Calculated properties

According to HSE06, a film, in (10-10) orientation, of AlSr (about 12 Å thick, with Ga for the outermost Al) has a computed band gap of 0.00 eV.
According to HSE06, orthorhombic Zn4Ca3 [Immm, no. 71] has a computed band gap of 0.00 eV.
At the PBEsol level, monoclinic AlCo2CrY2 [C2/m, no. 12] shows a computed band gap of 0.00 eV.
According to PBEsol, triclinic IrCs4S2O2 [P-1, no. 2] has a computed band gap of 0.00 eV.
At the HSE06 level, tetragonal Al5Ni2Co2Ir (110) [P4mm, no. 99] (8.2 Å film) shows a computed band gap of 0.00 eV.
According to PBEsol+SOC, tetragonal MnUBa2S5O [I4mm, no. 107] has a computed band gap of 0.19 eV.
According to HSE06, tetragonal ordered Ba0.5Sr0.5WO4 (100) [I-4m2, no. 119] (7.8 Å film) has a computed band gap of 6.25 eV.
At the PBEsol level, a film, in (110) orientation, of Sn2Au3Sb (about 13 Å thick (on the ordered crystal's own axes), with Ge for the outermost Sn) shows a computed band gap of 0.00 eV.
At the r2SCAN level, monoclinic In2AuPd8 (001) [C2/m, no. 12] (12.1 Å film) shows a computed band gap of 0.00 eV.
According to r²SCAN+rVV10, Sr2Ag2Ga [C2/c] has a computed band gap of 0.00 eV.
According to HSE06, monoclinic In2ZnSe3S [Cm, no. 8] has a computed band gap of 1.92 eV.
According to PBEsol+DMFT, orthorhombic WV2TaTe8 [Imm2, no. 44] has a computed band gap of 0.00 eV.
According to LDA, rhombohedral BiMgO3 [R-3, no. 148] has a computed band gap of 1.10 eV.
According to PBEsol, monoclinic Pd7Ti3 (100) [C2/m, no. 12] (20.6 Å film) has a computed band gap of 0.00 eV.
According to HSE06, the (11-20) surface of BaPdAgZn [R3m] (9.0 Å film) has a computed band gap of 0.00 eV.
According to HSE06, tetragonal CuNa2CsS2 (100) [I4/mmm, no. 139] (4.9 Å film) has a computed band gap of 2.44 eV.